Calculated properties

L12 FePt3 in Pm-3m, Sc substituting for Fe, 1 in 8 by HSE06 (remark: not the ground state; doubtful: it includes the strain energy of another functional's geometry) => ΔE_sub -2.96 eV
IrCoCuAl in F-43m, (110) surface, 4.1 Å film by PBEsol => magnetic moment per atom 0.47 μB/atom
tetragonal AgFe2GaTe4 in I-42m, Cu dopant on a Fe site, 1 in 8 by HSE06 => computed width of the largest electronic gap close to E_F 1.428 eV, computed energy gap between occupied and unoccupied states 0.000 eV, maximum local spin moment 3.479 Bohr magnetons
monoclinic Ga3AlBAs5(010) in Cm, 3.9 Å film by r2SCAN => E_vac − E_VBM 5.59 eV
tetragonal AgRa2ReS2O4 in I4/mmm by PET-MAD-S 1.6 (machine-learned potential) => volume per atom 20.2 Å³/atom
tetragonal La2PdO2 in I4/mmm by HSE06 (remark: doubtful: it includes the strain energy of another functional's geometry) => formation energy per atom -2.61 eV/atom
trigonal ordered In0.75Al0.25N in P3m1, Sn dopant on an Al site (site 2 of 2), 12.5% Sn by r2SCAN => a 3.448 Å, cell length c 22.43 Å, mean dopant–neighbour distance over the 4 closest atoms 2.131 Å, relative change in volume per atom 1.148 %
tetragonal Sr2Pd4GeBi3 in P-4m2 by PBEsol => density of states N(E) averaged over approximately E_F ± 0.4 eV 0.502 states/eV per atom
hexagonal Sc10Ge3Te3 in P-62m, neutral Sc antisite on the Te site, 32-atom cell, from the pure elements by vdW-DF3-opt2 (remark: doubtful: it includes the strain energy of another functional's geometry) => formation energy E_f 3.26 eV
orthorhombic Hf3SiN(110) in Cmcm, 6.4 Å film by PBEsol => γ_surf 2.50 J/m^2
Na5HCl4 in I4/mmm, (100) surface, 3.9 Å film by r2SCAN => CBM depth below vacuum 1.35 eV
hexagonal Ti3GeN2 in P63/mmc, neutral missing Ge atom, 48-atom cell by r2SCAN => average outward movement of the atoms coordinating the defect site -0.009 Å, largest displacement of a host atom 0.062 Å